Computed values

DFT (PBEsol) gives SbGaAs₂ (Cm) a cell volume per atom of 25.8 A^3/atom.

PBE+D3(BJ) predicts that TiHfN₂Cl₂ (Pmm2) has a cell volume per atom of 17.8 A^3/atom.